Simulation summary

Calculations on the Ti2CN(11-20) surface in R-3m, no. 166 (9.1 Å thin film) with PBE yield an average nearest-neighbor distance of 2.059 Å, a geometric slab thickness excluding atomic radii of 7.639 Å and a shortest interatomic distance of 1.998 Å.
With rev-vdW-DF2, we obtain for a sheet of SnGePI in Pmn21 (2 layers) an average nearest-neighbor distance of 2.649 Å, an out-of-plane distance between the outermost atoms of 21.68 Å and a mean interlayer d-spacing of 12.22 Å.
Calculations on the (010) surface of TiWAl4 in Amm2 (7.6 Å film) with PBEsol yield an average nearest-neighbor distance of 2.670 Å, a geometric slab thickness excluding atomic radii of 6.145 Å and a shortest interatomic distance of 2.546 Å.
With PBEsol, we obtain for the Sr2AuC(001) surface in Cmcm, no. 63 (12.5 Å thin film) an average nearest-neighbor distance of 2.669 Å, a geometric slab thickness excluding atomic radii of 10.21 Å and a shortest interatomic distance of 2.479 Å.
With PBEsol, we obtain for the Cr2VAs2I2(001) surface in C2/m, no. 12 (6.1 Å thin film) an average nearest-neighbor distance of 2.567 Å, a geometric slab thickness excluding atomic radii of 3.748 Å and a shortest interatomic distance of 2.451 Å.
With PBEsol, we obtain for the FeNiB(110) surface in Fmmm, no. 69 (7.1 Å thin film) an average nearest-neighbor distance of 2.030 Å, a geometric slab thickness excluding atomic radii of 6.386 Å and a shortest interatomic distance of 1.930 Å.
Calculations on the wurtzite mercury sulfide(11-20) surface (4.2 Å thin film) with PBEsol yield an average nearest-neighbor distance of 2.428 Å, a geometric slab thickness excluding atomic radii of 2.438 Å and a shortest interatomic distance of 2.428 Å.
Calculations on the (11-20) surface of ZnAl in R-3m (8.6 Å film) with PBE yield an average nearest-neighbor distance of 2.690 Å, a geometric slab thickness excluding atomic radii of 6.940 Å and a shortest interatomic distance of 2.666 Å.
Calculations on the MoRu(11-20) surface in P-6m2, no. 187 (5.5 Å thin film) with PBEsol yield an average nearest-neighbor distance of 2.566 Å, a geometric slab thickness excluding atomic radii of 3.765 Å and a shortest interatomic distance of 2.559 Å.
Calculations on the (010) surface of RuNiGe2 in Pmc21 (18.5 Å film) with PBEsol yield an average nearest-neighbor distance of 2.375 Å, a geometric slab thickness excluding atomic radii of 17.43 Å and a shortest interatomic distance of 2.338 Å.
With PBE, we obtain for the Mg3O2Se(11-20) surface in P-3m1, no. 164 (8.3 Å thin film) an average nearest-neighbor distance of 2.152 Å, a geometric slab thickness excluding atomic radii of 8.124 Å and a shortest interatomic distance of 2.024 Å.
With PBE+D3(BJ), we obtain for a 2D slab of HfSn3Se8 in P-3m1, no. 164 (3-layer stack) an average nearest-neighbor distance of 2.700 Å, an out-of-plane distance between the outermost atoms of 15.31 Å and a mean interlayer d-spacing of 6.049 Å.